r2SCAN run on BaSrCoGe in Pm, 2 + 2 superlattice finished: formation energy from the elements = -0.18 eV atom⁻¹
EAM (force field) run on TiCu₂ in P6/mmm finished: B0 = 103 GPa
PBEsol run on NaCuMnTeSe in P3m1, 1 + 1 superlattice finished: Debye temperature (elastic) = 213.3 K
BLYP run on CuAgAl2O4 in R-3m, 1 + 1 superlattice finished: me* = 0.73 m_e
PBEsol+DMFT run on MnCo₃Ga₂ in Cmmm finished: largest long-lived d-shell local moment in the paramagnetic state = 3.328 Bohr magnetons, max. d-shell μ_inst = 3.530 Bohr magnetons
r²SCAN+rVV10 run on Hf₃Zr₃FeSe₂ in P6̄2m, 1 + 1 superlattice finished: density of states N(E) averaged over approximately EF ± 0.4 eV = 0.705 states/eV per atom
PBEsol run on BaNiPdGa in P2/m, 1 + 1 superlattice finished: density of states N(E) averaged over approximately EF ± 0.4 eV = 0.556 states/eV per atom
PET-OMat-S (machine-learned potential) run on CoAlGe in Pnma finished: Debye temperature (elastic) = 445.0 K
HSE06 run on MgZnS2 in P3m1, 2 + 2 superlattice finished: Debye temperature (elastic) = 353.0 K
r2SCAN run on PtCo₄ in I4/m finished: density of states N(E) averaged over approximately EF ± 0.4 eV = 0.901 states/eV per atom, spin polarization near the Fermi level = -71.93 %, highest spin magnetic moment among all atomic sites = 1.927 Bohr magnetons
PBEsol run on Bi₂TaVO₈ in I4̄m2, 1 + 1 superlattice finished: harmonic mean of the directional hole effective masses = 0.768 m_e
PBEsol run on TaAlSi in Pmn2₁, 2 + 2 superlattice finished: density of states N(E) averaged over approximately EF ± 0.4 eV = 0.361 states/eV per atom